{"compound": "amorphous Ga-Zn oxide (Ga:Zn = 2:1)", "system": "Ga atom (bonded to 4 O; 3.96 Å from the defect) at interstitial H (charge -1; as H on metal; nearest metals Ga at 1.6 Å, Zn at 1.8 Å, Ga at 3.0 Å, Ga at 3.1 Å and Ga at 3.2 Å)", "method": "HSE06 on r2SCAN geometries", "remark": "such values missed their lab check; a learned potential made the glass; usually not the lowest form at this charge; includes a lasting rearrangement of the glass", "nuclear quadrupole coupling constant C_Q of ⁷¹Ga [MHz]": 18.3}
{"compound": "B diffusion along the Σ5 (001) twist grain boundary in fcc Rh", "method": "RPBE", "remark": "the same calculation in r2SCAN missed its lab check; may depend on the cell's width", "barrier to interstitial diffusion of B along [-130] [eV]": 1.26}
{"compound": "La/N co-doped BaZrO3 perovskite (1 La replacing Ba and 1 N replacing O per 8 f.u.)", "system": "minimum-energy configuration among those sampled, fully optimized, C2 symmetry, a ≤ b ≤ c in pseudocubic notation, monodomain, clamped-cell response at 0 K", "method": "r2SCAN+rVV10 with PBEsol's Born charges and ε∞", "remark": "this method missed its lab check; a very soft mode makes the permittivity uncertain along one axis; functionals disagree on whether it's polar", "lowest principal static k-value": 45.9, "intermediate principal static dielectric constant": 50.1, "maximum static dielectric eigenvalue ε_max": 82.5}
{"compound": "the reaction HF* → F* + H* on Ru/Si-terminated CsCl-type RuSi(110) precovered with 14.4 F per nm²", "system": "0.97 nm² cell", "method": "rev-vdW-DF2", "remark": "this method missed its lab check on clean surfaces' barriers; the layer has a lower arrangement that the search missed; the surface itself rearranges; counts from the reactant's rearranged layer; the search may have missed a lower arrangement of the layer; may include a further rebuilding of the surface; the layer is metastable; it binds differently on the clean surface", "transition-state energy relative to that on the clean surface, both referenced to the gas phase [eV]": 0.80}
{"compound": "MoCp2Cl2 adsorbed on Mo(110) precovered with 5.7 CH3 per nm²", "system": "1.75 nm² cell", "method": "r2SCAN+rVV10//rev-vdW-DF2", "remark": "the same calculation in rev-vdW-DF2 missed its lab check on clean surfaces; an adsorbed state may be short-lived; it may split as it lands", "E_ads − E_ads(clean surface), positive if weaker [eV]": 2.17}
{"compound": "otherwise Cl-terminated Ge(001)-(2×1)", "system": "reaction C2H2(g) → C2H2* (addition to dangling bonds; one C atom bonds to each site) at the two atoms of one dimer (bare Ge and bare Ge), 2.56 nm² supercell", "method": "transition-state theory on r2SCAN+rVV10", "remark": "this method missed its lab check on barriers", "log₁₀ of the first-order rate constant for reaction from the adsorbed state, in s⁻¹, at 300 °C": 10.1, "log₁₀ of the first-order rate constant for reaction from the adsorbed state, in s⁻¹, at 400 °C": 10.4, "log₁₀ of the first-order rate constant for reaction from the adsorbed state, in s⁻¹, at 500 °C": 10.6}
{"compound": "zinc-blende BP", "system": "V_B, net charge -3 e", "method": "HSE06 (partly with r2SCAN force constants) + T-matrix", "remark": "not checked against measurements; from a small supercell, whose images affect the defect strongly; a lower structure may have been missed; this charge state may not be the stable one", "lowest phonon resonance frequency (sharp or broad resonance) in the scattering phase shifts [THz]": 7.0}
{"compound": "alpha-Al2O3", "system": "Mg_Al-N_O, charge +3, spin 1/2, about C1 symmetry, nucleus: Al with 5 O at 1.73 to 1.92 Å, 2.34 Å from the atom with the most spin", "method": "HSE06", "remark": "the isotropic part lacks core polarization", "smallest-magnitude principal component of A(²⁷Al) [MHz]": -1.06, "intermediate-magnitude principal value of the ²⁷Al hyperfine tensor [MHz]": -3.54, "largest-magnitude principal value of the ²⁷Al hyperfine tensor [MHz]": -5.36}